When monoclinic PtSn2Nb2S10 (space group Cm, #8) is calculated with r2SCAN+D3(BJ), the lattice constant a is 22.39 Å, the lattice constant b is 3.565 Å, the lattice constant c is 8.580 Å, the density is 4.775 g/cm³, the mean distance to the nearest neighbour is 2.426 Å and the β of the conventional cell is 107.5 °.
When Rh substituting for Cu in stannite Cu2ZnGeS4 (space group I-42m) (1 in 8) is calculated with r²SCAN, the substitution energy is 1.61 eV.
When a neutral N vacancy (next to 5 Ti and 1 Zr) in HfZr3Ti4N4 (space group Pm) (24-atom cell, from the pure elements) is calculated with HSE (remark: doubtful: it includes the strain energy of another functional's geometry), the formation energy is 4.03 eV.
When cubic Na3LiCa4Tl4Sn4 (space group P-43m, #215) is calculated with r²SCAN (remark: doubtful: the gap is so narrow that the bands may be inverted), the hole mass (harmonic mean over directions) is 0.092 m_e.